Within PET-OMat-S+D3(BJ) (machine-learned potential), InGa4PAs4 (R3m) (at 1 GPa) is found to have an atomic volume of 23.1 Å^3/atom.

BaCa3Ge8 (R32) (-3% uniaxial strain along [0001]) was studied in r2SCAN meta-GGA, where its atomic volume equals 24.3 Å^3/atom.